Computed values

According to r²SCAN, Sc2IrSi3 (Cm) has a nearest-neighbour bond length d(Ir–Si) of 2.35 Å, a nearest-neighbour bond length d(Sc–Ir) of 2.77 Å and a nearest-neighbour bond length d(Sc–Si) of 2.81 Å.
According to HSE, monoclinic Be1 Cs1 Pu1 Se3 (P2_1/m) has a calculated VBM–CBM gap of 2.1 eV.
According to r2SCAN+rVV10, monoclinic Ce1 Pb1 Se4 Tl2 (P2/m) has an average volume of thallium atoms by Bader partitioning of 31.1 Å^3, an average volume of lead atoms by Bader partitioning of 25.5 Å^3, an average volume of cerium atoms by Bader partitioning of 20.1 Å^3 and an average volume of selenium atoms by Bader partitioning of 33.2 Å^3.
According to r²SCAN, tetragonal As1 Pt2 Sc5 (I4/mcm) has a σ_abs/V for a small spherical nanoparticle in water at λ = 400–700 nm of 18 μm²/μm³ and a σ_abs/V for a small spherical nanoparticle in water at λ = 700–1350 nm of 6.0 μm²/μm³.